DFT results

Compound, Space group, System, Theory, Result
HfTiMo2N4, P2/m, -, PET-MAD-S 1.6 (machine-learned potential), lowest optical phonon at the zone centre (negative if imaginary) -116.5 cm⁻¹
Ge4 S1 Se4 Sn1, "R3m, no. 160", -, MACE-MPA-0 (machine-learned potential), lowest optical phonon at the zone centre (negative if imaginary) 36.66 cm⁻¹
AgIn2AsS2, I-4m2, -, PBEsol, lowest optical phonon at the zone centre (negative if imaginary) 37.04 cm⁻¹
Ge1 K2 Se1 Te1, "P21/m, no. 11", -, r2SCAN, lowest optical phonon at the zone centre (negative if imaginary) 19.65 cm⁻¹; mean electronic relative permittivity 5.642; long-wavelength refractive index (mean over directions) 2.375
Al1 I4 Li1, "I-4, no. 82", "(100) biaxial strain, ε = -0.5%", r2SCAN, lowest optical phonon at the zone centre (negative if imaginary) 31.01 cm⁻¹
Al1 Pt2 Ti1, "Fm-3m, no. 225", -, HSE06, lowest optical phonon at the zone centre (negative if imaginary) -67.13 cm⁻¹
C15 TaCo2, Fd-3m, -, PBEsol, lowest optical phonon at the zone centre (negative if imaginary) -66.61 cm⁻¹
Cd4 Mg1 O5, "I4/m, no. 87", "(100) biaxial strain, ε = +2%", SevenNet-0 (machine-learned potential), lowest optical phonon at the zone centre (negative if imaginary) -95.03 cm⁻¹